Simulation summary

| Crystal | Space group | Case | Functional | Remark | Result |
|---|---|---|---|---|---|
| wurtzite GaN | - | K incorporated on the Ga sublattice ($\mathrm{K_{Ga}}$), charge -2, no free-carrier scattering, 1e20 defects/cm³, averaged over directions | PBEsol (partly with r2SCAN force constants) + T-matrix and Boltzmann transport | the same calculation in r2SCAN missed its lab check on dopants that give free carriers | lattice thermal conductivity κ$_L$ at 300 K in the mass-only approximation for defect scattering 179 W/(m K) |
| C | Fd-3m, cubic | interstitial N ($\mathrm{N_{i}}$), charge +1, no free-carrier scattering | HSE06 (partly with r2SCAN force constants) + T-matrix and Boltzmann transport | the same calculation in r2SCAN missed its lab check on dopants that give free carriers; from a small supercell, whose images affect the defect strongly | lattice heat conductivity for 1 × 10¹⁷ defects per cubic centimetre at 300 K 2590 W/(m K); lattice thermal conductivity (LTC) with 1 × 10^18 defects/cm^3 at T = 300 K 2390 W/(m K); κ$_L$ at 300 K with 1 × 10¹⁹ defects/cm³ 1570 W/(m K); 300 K lattice thermal conductivity at a defect density of 1E20 cm-3 584 W/(m K) |
| zinc-blende InP | F-43m | Si on P's site, charge -1, no free-carrier scattering, 1e20 defects/cm³ | HSE06 (partly with r2SCAN force constants) + T-matrix and Boltzmann transport | the same calculation in r2SCAN missed its lab check on dopants that give free carriers; the defect's scattering is probably a little low; the change in the bonds probably reaches beyond the atoms calculated | κ$_{lat}$ at 300 K with the defect modeled as a pure force-constant perturbation 55.5 W/(m K) |
| monoclinic Ga$_2$O$_3$ | - | interstitial F ($\mathrm{F_{i}}$), charge -1, no free-carrier scattering, 1e20 defects/cm³, averaged over directions | HSE06 (partly with r2SCAN force constants) + T-matrix and Boltzmann transport | the same calculation in r2SCAN missed its lab check on dopants that give free carriers; the defect's scattering is probably a little low | phonon thermal conductivity at 300 K including only the defect's force-constant perturbation and not its mass 14.5 W/(m K) |
| corundum (Al$_2$O$_3$) | - | Mo incorporated on the Al sublattice ($\mathrm{Mo_{Al}}$), neutral, 3 unpaired electrons, 1e20 defects/cm³, averaged over directions | r2SCAN + T-matrix and Boltzmann transport | this method missed its lab check; leaves out scattering by the defect's spin or reorientation | k$_L$ (T = 300 K, boundary scattering length 20 nm) 11.2 W/(m K); k$_L$ (T = 300 K, boundary scattering length 100 nm) 17.4 W/(m K); k$_L$ (T = 300 K, boundary scattering length 1000 nm) 25.3 W/(m K) |
| zinc-blende SiC | - | Fe incorporated on the C sublattice ($\mathrm{Fe_{C}}$), charge +2, 2 unpaired electrons, Fe relaxed off the site, like an interstitial beside a vacancy, no free-carrier scattering | HSE06 (partly with r2SCAN force constants) + T-matrix and Boltzmann transport | the same calculation in r2SCAN missed its lab check on dopants that give free carriers; the defect's scattering is probably a little low; leaves out scattering by the defect's spin or reorientation; may not be converged in the phonon mesh; rough, as it's largely extrapolated to long waves; from a small supercell, whose images affect the defect strongly | phonon heat conductivity for 1 × 10²¹ defects per cubic centimeter at 300 K 79.1 W/(m K) |
| 2H-AlN | - | As incorporated on the Al sublattice ($\mathrm{As_{Al}}$), charge -2, As relaxed off the site, no free-carrier scattering, 1e20 defects/cm³ | r2SCAN + T-matrix and Boltzmann transport | this method missed its lab check on dopants that give free carriers; the defect's scattering is probably a little low | lattice thermal conductivity perpendicular to the c axis at 300 K 91.5 W/(m K); κ$_{ph}$(300 K) along c 95.6 W/(m K) |
| diamond cubic Si | Fd-3m, cubic | substitutional vanadium impurity, charge -1, 2 unpaired electrons, no free-carrier scattering, 1e20 defects/cm³ | r2SCAN + T-matrix and Boltzmann transport | this method missed its lab check on dopants that give free carriers; leaves out scattering by the defect's spin or reorientation | lattice thermal conductivity κ$_L$ at 300 K in the mass-only approximation for defect scattering 132 W/(m K); κ$_{lat}$ at 300 K with the defect modeled as a pure force-constant perturbation 94.4 W/(m K) |
| zinc-blende GaP | - | Mg incorporated on the Ga sublattice ($\mathrm{Mg_{Ga}}$), charge -1, no free-carrier scattering | PBEsol (partly with r2SCAN force constants) + T-matrix and Boltzmann transport | the same calculation in r2SCAN missed its lab check on dopants that give free carriers; the defect's scattering is probably a little low | lattice heat conductivity for 1 × 10¹⁷ defects per cubic centimetre at 300 K 96.8 W/(m K); lattice thermal conductivity (LTC) with 1 × 10^18 defects/cm^3 at T = 300 K 95.7 W/(m K); κ$_L$ at 300 K with 1 × 10¹⁹ defects/cm³ 86.2 W/(m K); 300 K lattice thermal conductivity at a defect density of 1E20 cm-3 52.7 W/(m K); phonon heat conductivity for 1 × 10²¹ defects per cubic centimeter at 300 K 21.3 W/(m K) |
| zinc-blende GeSi | F-43m, cubic | interstitial B ($\mathrm{B_{i}}$), ordered model, charge +1, no free-carrier scattering, 1e20 defects/cm³ | r2SCAN + T-matrix and Boltzmann transport | this method missed its lab check on dopants that give free carriers; the real, disordered material conducts heat much less well | phonon thermal conductivity at 300 K including only the defect's force-constant perturbation and not its mass 81.4 W/(m K) |
| rutile SnO2 | P42/mnm | Fe on Sn's site, charge +1, 3 unpaired electrons, no free-carrier scattering, averaged over directions | r2SCAN + T-matrix and Boltzmann transport | this method missed its lab check on dopants that give free carriers; the defect's scattering is probably a little low; leaves out scattering by the defect's spin or reorientation; the change in the bonds probably reaches beyond the atoms calculated | lattice heat conductivity for 1 × 10¹⁷ defects per cubic centimetre at 300 K 47.1 W/(m K); lattice thermal conductivity (LTC) with 1 × 10^18 defects/cm^3 at T = 300 K 47.0 W/(m K); κ$_L$ at 300 K with 1 × 10¹⁹ defects/cm³ 45.8 W/(m K); 300 K lattice thermal conductivity at a defect density of 1E20 cm-3 37.9 W/(m K); phonon heat conductivity for 1 × 10²¹ defects per cubic centimeter at 300 K 20.4 W/(m K) |
| zinc-blende InAs | - | Sb incorporated on the In sublattice ($\mathrm{Sb_{In}}$), charge +2, no free-carrier scattering, 1e20 defects/cm³ | HSE06 (partly with r2SCAN force constants) + T-matrix and Boltzmann transport | the same calculation in r2SCAN missed its lab check on dopants that give free carriers; the defect's scattering is probably a little low | κ$_{lat}$ at 300 K with the defect modeled as a pure force-constant perturbation 21.9 W/(m K) |
| zinc-blende AlAs | F-43m, cubic | Mg incorporated on the Al sublattice ($\mathrm{Mg_{Al}}$), charge -1, no free-carrier scattering, 1e20 defects/cm³ | HSE06 (partly with r2SCAN force constants) + T-matrix and Boltzmann transport | the same calculation in r2SCAN missed its lab check on dopants that give free carriers; the defect's scattering is probably a little low | k$_L$ (T = 300 K, boundary scattering length 20 nm) 7.68 W/(m K); k$_L$ (T = 300 K, boundary scattering length 100 nm) 17.8 W/(m K); k$_L$ (T = 300 K, boundary scattering length 1000 nm) 36.3 W/(m K) |
| zinc-blende BP | F-43m, cubic | Ta incorporated on the B sublattice ($\mathrm{Ta_{B}}$), charge +2, Ta relaxed off the site, no free-carrier scattering, 1e20 defects/cm³ | HSE06 (partly with r2SCAN force constants) + T-matrix and Boltzmann transport | the same calculation in r2SCAN missed its lab check on dopants that give free carriers; from a small supercell, whose images affect the defect strongly | lattice thermal conductivity κ$_L$ at 300 K in the mass-only approximation for defect scattering 133 W/(m K); κ$_{lat}$ at 300 K with the defect modeled as a pure force-constant perturbation 212 W/(m K) |
| ZnInGaO$_4$ | R3m, rhombohedral | interstitial H ($\mathrm{H_{i}}$), ordered model, charge +1, no free-carrier scattering, 1e20 defects/cm³, averaged over directions | r2SCAN + T-matrix and Boltzmann transport | this method missed its lab check on dopants that give free carriers; the defect's scattering is probably a little low; the real, disordered material conducts heat much less well; rough, as an atom is too loosely held to be harmonic | k$_L$ (T = 300 K, boundary scattering length 20 nm) 4.87 W/(m K); k$_L$ (T = 300 K, boundary scattering length 100 nm) 7.88 W/(m K); k$_L$ (T = 300 K, boundary scattering length 1000 nm) 12.8 W/(m K) |
| zinc-blende GaAs | F-43m, cubic | O incorporated on the As sublattice ($\mathrm{O_{As}}$), neutral, 1 unpaired electron, O relaxed off the site | PBEsol (partly with r2SCAN force constants) + T-matrix and Boltzmann transport | the same calculation in r2SCAN missed its lab check; leaves out scattering by the defect's spin or reorientation; rough, as it relaxed to another structure than r2SCAN's; that move may be an artifact of one k-point | lattice heat conductivity for 1 × 10¹⁷ defects per cubic centimetre at 300 K 35.9 W/(m K); lattice thermal conductivity (LTC) with 1 × 10^18 defects/cm^3 at T = 300 K 35.7 W/(m K); κ$_L$ at 300 K with 1 × 10¹⁹ defects/cm³ 33.7 W/(m K); 300 K lattice thermal conductivity at a defect density of 1E20 cm-3 23.7 W/(m K); phonon heat conductivity for 1 × 10²¹ defects per cubic centimeter at 300 K 9.92 W/(m K) |
| β-Si$_3$N$_4$ | - | Fe incorporated on the Si sublattice ($\mathrm{Fe_{Si}}$), charge -2, 4 unpaired electrons, no free-carrier scattering, averaged over directions | r2SCAN + T-matrix and Boltzmann transport | this method missed its lab check on dopants that give free carriers; the defect's scattering is probably a little low; leaves out scattering by the defect's spin or reorientation; may not be converged in the phonon mesh; rough, as it's largely extrapolated to long waves; this method makes the pure crystal's conductivity far too high | phonon heat conductivity for 1 × 10²¹ defects per cubic centimeter at 300 K 24.6 W/(m K) |
| diamond-cubic Ge | - | substitutional O impurity ($\mathrm{O_{Ge}}$), charge -1, 1 unpaired electron, O relaxed off the site, like an interstitial beside a vacancy, no free-carrier scattering | r2SCAN + T-matrix and Boltzmann transport | this method missed its lab check on dopants that give free carriers; leaves out scattering by the defect's spin or reorientation; rough, as it's largely extrapolated to long waves; rough, as an atom is too loosely held to be harmonic | phonon heat conductivity for 1 × 10²¹ defects per cubic centimeter at 300 K 6.92 W/(m K) |
| BN | F-43m, cubic | C incorporated on the N sublattice ($\mathrm{C_{N}}$), charge -1, no free-carrier scattering, 1e20 defects/cm³ | r2SCAN + T-matrix and Boltzmann transport | this method missed its lab check on dopants that give free carriers; the defect's scattering is probably a little low | k$_L$ (T = 300 K, boundary scattering length 20 nm) 66.7 W/(m K); k$_L$ (T = 300 K, boundary scattering length 100 nm) 212 W/(m K); k$_L$ (T = 300 K, boundary scattering length 1000 nm) 523 W/(m K) |
| rock-salt MgO | - | Ga incorporated on the Mg sublattice ($\mathrm{Ga_{Mg}}$), charge +1, no free-carrier scattering, 1e20 defects/cm³ | HSE06 (partly with r2SCAN force constants) + T-matrix and Boltzmann transport | the same calculation in r2SCAN missed its lab check on dopants that give free carriers; the defect's scattering is probably a little low | κ$_{lat}$ at 300 K with the defect modeled as a pure force-constant perturbation 51.6 W/(m K) |
| cubic BAs | - | Se incorporated on the As sublattice ($\mathrm{Se_{As}}$), charge +1, no free-carrier scattering | PBEsol (partly with r2SCAN force constants) + T-matrix and Boltzmann transport | the same calculation in r2SCAN missed its lab check on dopants that give free carriers | lattice heat conductivity for 1 × 10¹⁷ defects per cubic centimetre at 300 K 1250 W/(m K); lattice thermal conductivity (LTC) with 1 × 10^18 defects/cm^3 at T = 300 K 1250 W/(m K); κ$_L$ at 300 K with 1 × 10¹⁹ defects/cm³ 1160 W/(m K); 300 K lattice thermal conductivity at a defect density of 1E20 cm-3 758 W/(m K); phonon heat conductivity for 1 × 10²¹ defects per cubic centimeter at 300 K 270 W/(m K) |
| monoclinic HfO2 | P21/c | interstitial Ni, charge +2, no free-carrier scattering, 1e20 defects/cm³, averaged over directions | PBEsol (partly with r2SCAN force constants) + T-matrix and Boltzmann transport | the same calculation in r2SCAN missed its lab check on dopants that give free carriers; the defect's scattering is probably a little low; the host's anharmonic force constants fit less well than usual | k$_L$ (T = 300 K, boundary scattering length 20 nm) 4.73 W/(m K); k$_L$ (T = 300 K, boundary scattering length 100 nm) 7.26 W/(m K); k$_L$ (T = 300 K, boundary scattering length 1000 nm) 10.1 W/(m K) |
| argutite (GeO$_2$) | - | F incorporated on the O sublattice ($\mathrm{F_{O}}$), charge +1, no free-carrier scattering, 1e20 defects/cm³, averaged over directions | r2SCAN + T-matrix and Boltzmann transport | this method missed its lab check on dopants that give free carriers; the defect's scattering is probably a little low | k$_L$ (T = 300 K, boundary scattering length 20 nm) 14.3 W/(m K); k$_L$ (T = 300 K, boundary scattering length 100 nm) 25.7 W/(m K); k$_L$ (T = 300 K, boundary scattering length 1000 nm) 39.4 W/(m K) |
| bixbyite In2O3 | Ia-3 | V on In's site, C2-symmetric In site, charge +2, no free-carrier scattering, 1e20 defects/cm³ | HSE06 (partly with r2SCAN force constants) + T-matrix and Boltzmann transport | the same calculation in r2SCAN missed its lab check on dopants that give free carriers; the defect's scattering is probably a little low | κ$_{lat}$ at 300 K with the defect modeled as a pure force-constant perturbation 10.3 W/(m K) |